Calculated properties

BiMgAlS4 (P4/nnc) was studied in a learned potential, harmonic, on a structure that the potential relaxed and DFT didn't, where its lowest zone-center optical phonon frequency (MLIP, imaginary shown as negative) equals 27 cm⁻¹, its highest zone-centre mode wavenumber from an ML force field neglecting LO/TO splitting equals 481 cm⁻¹, its lowest phonon frequency at cell-doubling wavevectors from a machine-learning potential (negative if imaginary) equals 16 cm⁻¹, its largest imaginary phonon frequency from a machine-learning potential (given as negative, 0 if none) equals 0 cm⁻¹, its phonon ω_max (MLIP) equals 481 cm⁻¹ and its average vibrational frequency calculated with a machine-learned force field equals 228 cm⁻¹.
Within HSE, GaAlN2 (Pmn21) is found to have a computed minimum direct band gap of 4.30 eV.
Within r²SCAN, BaNiO3 (P63cm) is found to have a theoretical density of 6.12 g/cm3, a formation energy with respect to competing phases of -106 meV atom⁻¹ and an atomisation energy per atom of 5.00 eV per atom.
Within r2SCANh, GeNb2O5S (Cc) is found to have a computed minimum direct band gap of 1.86 eV, a computed Eg^SOC of 1.73 eV, a theoretical density of 4.79 g/cm3 and a formation energy with respect to competing phases of 114 meV atom⁻¹.
Within r²SCAN, Ba4LaO4 (I4/m) is found to have a ΔR between polarizations at 555 nm of 37 points.
Mg3Cu2H (I4/mmm) was studied in r²SCAN, where its theoretical density equals 3.91 g/cm3, its formation energy with respect to competing phases equals 110 meV atom⁻¹, its atomisation energy per atom equals 2.58 eV per atom and its electronic density of states at the Fermi level N(EF) equals 0.23 per eV per atom.
Within r²SCAN, Rb4K4Pt (I4/m) is found to have a volume per atom of 68.2 A^3/atom.
Hf4Si3AsTe4 (P-42m) was studied in GGA-PBEsol, where its smallest principal value of the phonon-limited resistivity tensor at room temperature equals 12.99 uOhm cm, its ratio of the resistivity along the least conductive direction to that along the most conductive equals 6.37, its Ziman resistivity ρe-ph at T = 77 K equals 2.43 uOhm cm, its phonon-limited TCR at room temperature equals 0.384 % per K, its τ_Drude(300 K) equals 24.3 fs and its Drude plasma frequency ωp from PBEsol equals 3.34 eV.